DFT results

According to LDA, tetragonal ordered Al0.5In0.5P (space group P-4m2, No. 115) (remark: doubtful: it includes the strain energy of another functional's geometry) has a mixing energy relative to InP and AlP in the F-43m structure of 10.19 meV per atom.
At the PET-OMat-S (machine-learned potential) level, cubic ordered Al0.25In0.75P (space group P-43m, No. 215) shows a mixing energy relative to InP and AlP in the F-43m structure of 6.848 meV per atom.